[ωB97M-V/C-PCM//B3LYP-D4] the aqueous cleavage of the Si-Ge bond of SiH2(OH)-Ge(SiH3)3 (a cluster model of SiGe) by OH⁻, 3 further explicit waters, etchant at 1 mol/L, direct path with no adduct (remark: this method missed its lab check; ωB97M-V's barriers for Ge and SiGe are far above those from measured etch rates): overall free-energy barrier ΔG‡ (25 °C, largest climb from the reactants or any earlier minimum) = 55.6 kJ mol⁻¹, log10(k_Eyring/s⁻¹) per bond at 25 °C with 1 mol/L etchant = 3.0
[RPBE//rev-vdW-DF2] reaction 3 Mo(C6H6)2(g) + 1/3 Si3H8(g) → Mo3Si(s) + 6 C6H6(g) + 4/3 H2(g) (remark: this method missed its lab check, putting depositions too far uphill): electronic reaction energy ΔE_r = -6.88 eV, Δ_rG at 200 °C, p_i = 1 bar for every gas = -9.66 eV, Δ_rG at 300 °C, p_i = 1 bar for every gas = -10.23 eV, Δ_rG at 400 °C, p_i = 1 bar for every gas = -10.79 eV
[r2SCAN] amorphous InGaZnO4 with a low mass density of 5.53 g cm⁻³, In atom (bonded to 5 O; 3.08 Å from the defect) at an O vacancy (charge +2; the missing O was bonded to 3 In and 1 Ga; nearest metals Ga at 2.1 Å, In at 2.4 Å, In at 2.4 Å, In at 2.6 Å and In at 3.1 Å) (remark: not checked against measurements; a learned potential made the glass; without the cell's charged background, about 0.2 eV higher per unit of positive charge; with the core hole its sign may differ): initial-state chemical shift of the In 1s binding energy from its mean in the defect-free film = -0.17 eV, In 1s binding energy shift without final-state effects, relative to the same atom in the absence of the defect = 0.11 eV
[B2GP-PLYP-D3(BJ)//ωB97X-D3(BJ)] gas-phase dissociative ionization e⁻ + Ru(EtCp)Et(CO) → RuEt(CO) + EtCp⁺ + 2 e⁻ (remark: not checked against measurements; a ground state's spin is unsure): 0 K thermochemical limit for the reaction = 12.27 eV
[LDA] tetragonal (P42/nmc) HfO2 with La on 12.5% of the cation sites and compensating vacancies on 3.12% of the O sites, clamped to the polar phase's (111) plane at 0% biaxial strain, in its own lowest orientation, one quasi-random Hf28La4O62 cell (remark: the same calculation in r2SCAN+rVV10 missed its lab check; the tetragonal cell is distorted, and is tetragonal only on average; nearer to cubic than to tetragonal): one third of the trace of the static dielectric tensor at fixed strain = 32.3, out-of-plane static dielectric constant (constant strain, fourfold axis ~55° from the surface normal) = 27.7, minimum principal static dielectric constant (clamped, constant strain) = 26.8, intermediate principal component of the static permittivity tensor (clamped) = 27.7, greatest principal value of the static relative permittivity tensor at zero strain change = 42.6
[ωB97M-V//ωB97X-D3(BJ)] gaseous VMe2⁺, rearranged, cation of: dimethylvanadium: spin multiplicity of the ground state = 5
[r²SCAN+rVV10] clean ruthenium (0001) surface, reaction Ru(cymene)(chd) → Ru(cymene)* + chd* (Ru(cymene)(chd) = (1,3-cyclohexadiene)(p-cymene)ruthenium) at a full inhibitor layer of butanethiol (bound by BuSH → C4H9S* + ½ H2; 5.7 per nm²), less one molecule per cell,, 1.57 nm² of surface per supercell (remark: not checked against measurements; from a constrained structure, not a true saddle): ΔE‡ relative to the separated reactants = 5.30 eV, activation barrier relative to the adsorbed state = 6.09 eV, transition-state energy difference between the inhibited and uninhibited surfaces (inhibited − uninhibited, each at its best site) = 8.11 eV
[HSE06] zircon-type ZrSiO4, vacant Zr site (Va_Zr), charge -3, spin 1/2, about Cs symmetry, nucleus: Zr with 8 O at 2.10 to 2.31 Å, 4.22 Å from the atom with the most spin (remark: this charge is never the stable one; the state is in doubt; the isotropic part is numerically unsure by about 3 MHz; the isotropic part lacks core polarization): ⁹¹Zr principal hyperfine coupling constant of smallest magnitude = 0.62 MHz, zirconium-91 principal hyperfine coupling (intermediate in magnitude) = 0.94 MHz, largest-magnitude principal value of the ⁹¹Zr hyperfine tensor = 1.18 MHz
[transition-state theory on rev-vdW-DF2//r²SCAN+rVV10] amorphous HfO2 with 6.7 OH per 100 Å² of surface, reaction Hf(NMe2)4 → Hf(NMe2)3* + NMe2* (Hf(NMe2)4 = tetrakis(dimethylamido)hafnium), 1.19 nm² slab cell, gas phase at 10 Pa (remark: this method missed its lab check on sticking probabilities; includes a rearrangement of the surface; one patch of a glass that a learned potential made; with estimated vibrations): lg(k/s⁻¹) for the reaction starting from the adsorbed state, 250 °C = 10.4
[rev-vdW-DF2] Q³ α-cristobalite SiO2(101) surface (4.9 SiOH nm⁻²), band of the rock of CH3 bonded to In (mixed with the motion of the slab's own bonds; 4 modes per cell) at the reacting site after the step O-H* + InMe3 → O-InMe2* + CH4, computational cell 1.6 nm² in area (remark: such values missed their lab check in r2SCAN+rVV10; the product may have lower forms; less sure, as it couples to atoms that were held): intensity-weighted harmonic frequency ΣI_iω_i/ΣI_i = 707 cm⁻¹
[r²SCAN+rVV10] P42/nmc ZrO2 containing 6.25% uncompensated V_O per O site, Zr32O60 supercell, cell shape and volume relaxed to zero stress: Bader charge of Zr (average) = 2.55 e, Bader charge of O (average) = -1.36 e
[r²SCAN + T-matrix] AlSb, B substitutional on Al (B_Al), electrically neutral (remark: not checked against measurements): phonon frequency at the scattering resonance = 3.1 THz
[transition-state theory on r²SCAN+rVV10] Si(100)-(2×1), with one H on each dimer atom, reaction [C4H9O3P]H* + HfCl4 → [C4H9O3P]HfCl3* + HCl at a full inhibitor layer of butylphosphonic acid (bound by BuPO3H2 + H* → PC4H10O3* + H2; 5.1 per nm²), 1.18 nm² cell, gas at 10 Pa (remark: not checked against measurements; from a constrained structure, not a true saddle; the products lie above the transition state; with estimated vibrations): Arrhenius activation energy of the reaction from the adsorbed state at 250 °C = 1.87 eV, log10 of the frequency factor for reaction of the adsorbed molecule in s⁻¹ at 250 °C = 12.2, lg(k/s⁻¹) for the reaction starting from the adsorbed state, 250 °C = -5.8, log10 of the reaction probability at 250 °C = -21.0
[PBEsol on r²SCAN+rVV10 geometries] (001)-oriented polar orthorhombic HfO2 (space group Pca2_1) between short-circuited tantalum-terminated TaN(111) electrodes, film thickness 8 cation planes, misfit strain taken up by rock-salt TaN, sharp interfaces, no domain walls, P measured from cubic fluorite (remark: the same calculation in HSE06 missed its lab check; an electrode reconstructed): electron barrier height for polarization directed away from the interface = 1.07 eV, electron barrier height for polarization directed toward the interface = 1.68 eV, p-type Schottky barrier with polarisation pointing away from the interface = 3.35 eV, hole injection barrier at the electrode to which the polarization points = 2.74 eV
[HSE06 + Boltzmann transport with a constant mean free path] orthorhombic LaAuAl in #62, r²SCAN geometry, b < c < a setting (remark: the same calculation in r2SCAN missed its lab check): ordinary low-field Hall coefficient R_H for B ∥ a at 295 K (negative for electrons) = 2.32 ×10⁻¹⁰ m³/C, ordinary low-field Hall coefficient R_H for B ∥ b at 295 K (negative for electrons) = -1.27 ×10⁻¹⁰ m³/C, 295 K low-field ordinary Hall coefficient (B along c, electrons negative, holes positive) = 2.55 ×10⁻¹⁰ m³/C, ordinary Hall effect (OHE) coefficient averaged over orientations at 295 K (weak field, negative for electrons) = 1.20 ×10⁻¹⁰ m³/C
[r²SCAN on r²SCAN+rVV10 geometries] amorphous Si2N2O with 1.7 NH2, 3.4 OH and 3.4 NH per nm², surface N atom (bonded to 2 H and 2 Si; donating an H bond to N, donating an H bond to O; 2.1 Å below the adsorbate-free surface's top heavy atom) beside reacted hexafluoroacetylacetone (enol) (split into C5HF6O2 (with no bond to the surface) and H (on N)), surface coverage 0.85 nm⁻² (remark: one small patch, and a learned potential made the glass; the surface is metastable, as it has a lower form; other products may be lower): Q_Bader of N (ground state) = -1.88 e, net Bader charge of the core-ionized nitrogen atom, core-hole charge included = -1.59 e